Simulation summary

compound	space group	system	method	remark	electron affinity (EA) [eV]	experiment
BiSbSe3(103) surface	Pnma, no. 62	Se termination above Se, Se, BiSb (out of BiSbSe) and BiSbSe, from the bulk band edges	r²SCAN+rVV10	-	4.28	-
NiSi64	P-43m	(111) surface, ending in 16 Si over 16 Si, 16 Si, 16 Si and Ni, from the bulk band edges	DFT-HSE06	-	4.46	-
MgSe2(101) surface	Pnnm, no. 58	Se termination above Mg, from the bulk band edges	DFT-HSE06	-	3.88	-
Cu2CdGeTe2Se2	C2	(11-1) surface, ending in CdTeSe over Ge, from the bulk band edges	DFT-HSE06	-	4.82	-
BeSnAsP(010) surface	Cc, no. 9	P termination above Be, from the bulk band edges	DFT-r2SCAN	-	4.21	-
BaAuScTe3(100) surface	P21/m, no. 11	Au termination above Te, from the bulk band edges	r²SCAN+rVV10	-	3.88	-
zircon-type thulium vanadate(101) surface	-	Tm termination above 2 O, from the bulk band edges	DFT-r2SCAN	4f levels left out	2.92	-
ordered Hg0.5Cd0.5S(110) surface	Pna21, no. 33	CdS termination above HgS, from the bulk band edges	DFT-HSE06	-	4.96	-
strontium magnesium fluoride (SrMgF4)	Cmc21, no. 36	(110) facet, F termination above Sr, from the bulk band edges	DFT-r2SCAN	-	0.11	-
Ag2Al2Te3Se(001) surface	C2, no. 5	Te termination above Al, from the bulk band edges	DFT-HSE06	-	3.79	-
TlDyTe2	R-3m	(10-14) surface, ending in Te over TlDy, from the bulk band edges	r²SCAN+rVV10	4f levels left out	3.31	-
K2MnF4	I4/mmm	(110) surface, ending in half a plane of F over K2MnF2, from the bulk band edges	DFT-HSE06	-	1.16	-
HoOF	R-3m	(10-11) surface, ending in F over Ho, from the bulk band edges	DFT-HSE06	4f levels left out	1.53	-
ZnIn2SnSb4(110) surface	I-42m, no. 121	Sb termination above 2 In, from the bulk band edges	DFT-HSE06	-	4.33	-
magnesium gallate (MgGa2O4)	P4122, no. 91	(110) facet, a half layer of Ga termination above MgGaO4 and Ga, from the bulk band edges	DFT-HSE06	-	2.78	-
silver ditungstate (Ag2W2O7)	P-1, no. 2	(100) facet, O termination above O and O, from the bulk band edges	DFT-HSE06	-	4.49	-
NbV3O10(001) surface	P-4m2, no. 115	2 O termination above 3 O, from the bulk band edges	DFT-HSE06	-	5.78	-
LaBiAl2O6(130) surface	Imm2, no. 44	a half layer of LaO termination above O, from the bulk band edges	DFT-r2SCAN	-	1.91	-
Ba5V5O14	P-3m1	(10-10) surface, ending in Ba2VO (out of Ba2VO2) over O, from the bulk band edges	DFT-r2SCAN	-	1.91	-
hexagonal tungsten trioxide(10-10) surface	P6/mmm, no. 191	a half layer of WO termination above 2 O, from the bulk band edges	DFT-HSE06	-	7.36	WO3 (P21/c): electron affinity 6.4 eV
Ba2SiP2	P21/c	(001) surface, ending in Si over Ba, from the bulk band edges	r²SCAN+rVV10	-	2.44	-
A-lanthanum oxide(0001) surface	-	O termination above La, from the bulk band edges	DFT-r2SCAN	-	1.42	La2O3 (P-3m1): electron affinity 1.9 eV
Ni4TiGeO8(311) surface	F-43m, no. 216	a half layer of Ni termination above 4 O and Ti, from the bulk band edges	DFT-HSE06	-	2.37	-
hexagonal lithium peroxide(10-12) surface	-	O termination above Li, from the bulk band edges	DFT-r2SCAN	-	2.53	-
BaSr2Y6O12(10-10) surface	P-6, no. 174	2 O termination above BaY2, from the bulk band edges	DFT-r2SCAN	-	2.75	-
La2Mn2O3Se2(103) surface	I4/mmm, no. 139	a half layer of MnO termination above Se, from the bulk band edges	DFT-HSE06	-	2.22	-
CaZrSiO5(110) surface	C2/c, no. 15	O termination above CaSiO, O and O, from the bulk band edges	DFT-HSE06	-	1.64	-
Na3AlH6	P21/c	(010) surface, ending in H over H, from the bulk band edges	DFT-r2SCAN	-	1.77	-
huntite-type YAB(01-12) surface	-	O termination above YBO (out of YAlB2O2) and O, from the bulk band edges	DFT-r2SCAN	-	1.34	-
EuBi2O4Br(114) surface	P4/mmm, no. 123	BiO2 termination above EuBr, from the bulk band edges	DFT-r2SCAN	-	4.75	-
samarium cobaltite (SmCoO3)	Pnma, no. 62	(100) facet, 2 O termination above Sm, from the bulk band edges	r²SCAN+U	4f levels left out	4.82	-
barium triselenide (BaSe3)	P-421m, no. 113	(100) facet, Se termination above BaSe, from the bulk band edges	DFT-HSE06	-	4.08	-